We ran DD-r2SCANH on cubic KBH$_{4}$ (No. 216) and found that its calculated energy band gap is 9.79 eV. We ran r2SCAN+U+rVV10 on CoP2I6 (C2/c) and found that its highest magnetic moment on any atom is 2.45 μ_B, its μ_0M_s is 0.00 T and its energy gain of the FM state over the most stable alternative spin configuration is -10 meV per magnetic atom.